theta-alumina, Al-site vacancy, charge -1, spin 1, on the Al site with 4 O at a mean 1.77 Å, about C2h symmetry, nucleus: Al with 4 O at 1.74 to 1.81 Å, 3.36 Å from the atom with the most spin, mean of 4 alike by PBEsol on HSE06 geometries -> quadrupole coupling constant C_Q(²⁷Al) 7.42 MHz, net unpaired spin inside the atomic Voronoi polyhedron 0.000 electrons